First-principles data

When cubic NiScAs (F-43m, cubic) (biaxial ε_∥ = -1%, (001) plane) is calculated with HSE06, the calculated smallest direct gap is 1.641 eV.
We ran HSE06 on tetragonal AlGa2InP4 (I-42m, tetragonal) and found that its calculated smallest direct gap is 2.336 eV.